{"compound": "antipolar orthorhombic (Pbca) Hf0.5Zr0.5O2 doped with 12.5 cat.% Ti", "system": "0% biaxial strain relative to the polar phase's (001) plane, lowest-energy orientation for this phase, one Hf14Zr14Ti4O64 SQS cell", "method": "HSE06 on r²SCAN+rVV10 geometries", "remark": "not checked against measurements", "highest filled level relative to the polar Pca21 film's (aligned at the anions) [eV]": -0.10, "lowest empty level relative to the polar Pca21 film's (aligned at the anions) [eV]": -0.12}
{"compound": "tetragonal (P42/nmc) phase of Hf0.5Zr0.5O2 doped with Be on 3.12% of cation sites, with 1.56% of the O sites vacant for charge compensation", "system": "0% biaxial strain relative to the polar phase's (001) plane, lowest-energy orientation for this phase, one Zr16Hf15BeO63 SQS cell", "method": "HSE06 on r²SCAN+rVV10 geometries", "remark": "not checked against measurements; the tetragonal cell is distorted, and is tetragonal only on average", "highest filled level relative to the polar Pca21 film's (aligned at the anions) [eV]": -0.12, "lowest empty level relative to the polar Pca21 film's (aligned at the anions) [eV]": 0.13}
{"compound": "nitrogen-substituted ZrO2 in the antipolar orthorhombic Pbca structure (3.12% of anion sites substituted, compensating vacancies on 1.56% of oxygen sites)", "system": "epitaxially constrained to the polar phase's 0% biaxially strained (111) plane, in its own most stable orientation, Zr32O61N2 cell", "method": "HSE06 on r²SCAN+rVV10 geometries", "remark": "not checked against measurements", "highest filled level relative to the polar Pca21 film's (aligned at the anions) [eV]": 0.03, "lowest empty level relative to the polar Pca21 film's (aligned at the anions) [eV]": -0.03}
{"compound": "antipolar orthorhombic Pbca HfO2 with a lanthanum cation fraction of 6.25% and a compensating oxygen-vacancy concentration of 1.56% of O sites", "system": "+2% biaxial strain relative to the polar phase's (001) plane, lowest-energy orientation for this phase, one Hf30La2O63 SQS cell", "method": "HSE06 on r²SCAN+rVV10 geometries", "remark": "not checked against measurements", "highest filled level relative to the polar Pca21 film's (aligned at the anions) [eV]": 0.00, "lowest empty level relative to the polar Pca21 film's (aligned at the anions) [eV]": 0.29}